Task: estimate the HSEsol result for Ag8BiGa7Te8S8 (P1).
Answer: theoretical E_g^SOC 1.46 eV, calculated density 5.76 g/cm3 and decomposition energy ΔE_d (compound minus competing phases) 58 meV per atom